crystal & system & theory & remark & threshold energy for recoil ejection [eV] & E_th(recoil)/E_removal(frozen atoms) \\
\hline
Si(111) with an on-top H monolayer (one per top Si) in which I replaces H at an areal density of 5.2 nm⁻² & recoil ejection of I from the surface, topmost I, bonded to 1 surface Si atom, initial velocity along the outward normal, 1.15 nm² supercell, T = 0 K & r2SCAN molecular dynamics & this method missed its lab check on differences between elements' cohesive energies & 3.63 & 1.32 \\